Calculated properties

We ran DFT-PBEsol on a (001)-cut slab of NiAu$_2$ (film thickness ~13 Å) and found that its magnetization M is 0.10 μB/atom.
We ran DFT-PBEsol on the (10$\bar{1}$1) facet of rhombohedral Ru$_2$Co$_5$ (space group R$\bar{3}$m) (slab thickness = 11.0 Å) and found that its magnetization M is 1.15 μB/atom.
We ran DFT (LDA) on the (11-20) surface of Co3AgCu3 (space group R3m) (6.4 Å film) and found that its magnetization M is 0.72 μB/atom.
When the (10$\bar{1}$0) facet of hexagonal TiCu$_2$ (space group P6$_3$/mmc) (slab thickness = 12.5 Å) is calculated with DFT-HSE06, the magnetization M is 0.65 μB/atom.
We ran BLYP on the (001) facet of orthorhombic V$_2$MoGe$_6$ (space group C222) (slab thickness = 19.7 Å) and found that its magnetization M is 0.11 μB/atom.
We ran vdW-DF-cx on the (110) facet of cubic RhNiCuZn (space group F$\bar{4}$3m) (slab thickness = 4.1 Å) (remark: doubtful: the smearing may have much effect on the result) and found that its magnetization M is 0.16 μB/atom.
We ran MS1 on the (10$\bar{1}$0) facet of rhombohedral AgCrTe$_2$ (space group R$\bar{3}$m) (slab thickness = 3.4 Å) and found that its magnetization M is 0.79 μB/atom.
We ran DFT (LDA) on the (100) facet of tetragonal Mo$_2$CoNi (space group I4/mmm) (slab thickness = 3.7 Å) and found that its magnetization M is 0.00 μB/atom.
We ran DFT-PBEsol on the (110) facet of tetragonal Rh$_5$CoAl$_4$ (space group P4/mmm) (slab thickness = 6.3 Å) and found that its magnetization M is 0.30 μB/atom.
When orthorhombic NiTeO$_4$ (space group Imma) is calculated with DFT-r2SCAN (remark: not the ground state), the magnetization M is 0.33 μB/atom.
We ran DFT-PBEsol on the (100) facet of orthorhombic LiCe$_2$O$_3$H (space group Immm) (slab thickness = 5.2 Å) and found that its magnetization M is 0.25 μB/atom.
When orthorhombic MgTbNi (space group Cmcm) is calculated with PBEsol+SOC, the magnetization M is 2.01 μB/atom.
When cubic TbPo (space group Fm$\bar{3}$m) is calculated with LDA+U, the magnetization M is 2.86 μB/atom.
When a (110) film of TiMnIrZn (about 8 Å thick, with Zr for the outermost Ti) is calculated with DFT-PBEsol, the magnetization M is 0.64 μB/atom.
When rhombohedral SmTlS$_2$ (space group R$\bar{3}$m) is calculated with DFT-PBEsol, the magnetization M is 1.26 μB/atom.
When Ba6Ni2S3O5 (space group C2) is calculated with PBEsol+U, the magnetization M is 0.25 μB/atom.